When one NH3 molecule in densified SiO2 glass (at one cell's bottleneck, in a ring of 8 Si and 8 O atoms, centred 1.74 Å from the nearest atom of the undisturbed glass, closest contact H to O 1.82 Å, at the transition state) is calculated with r2SCAN+rVV10 (remark: the glass is a bond-switching model; one of the path's saddles is unconfirmed, so the barrier may be too low; a lower path may be missing), the net AIM charge on the molecule is 0.05 e, the maximum bond length in the molecule is 1.023 Å, the maximum host-atom displacement is 0.72 Å and the ΔE_strain of the amorphous host is 2.50 eV. When one HCl molecule in methyl-terminated OSG (SiCOH) with Me/Si ≈ 0.67 (Si27C18O45H54 cell) (at one cell's bottleneck, centred 1.82 Å from the nearest atom of the undisturbed glass, closest contact H to H 2.24 Å, at the transition state) is calculated with r2SCAN+rVV10 (remark: the glass is a bond-switching model; a lower path may be missing), the net AIM charge on the molecule is 0.00 e, the molecular bond length is 1.284 Å, the maximum host-atom displacement is 1.28 Å and the ΔE_strain of the amorphous host is 0.26 eV.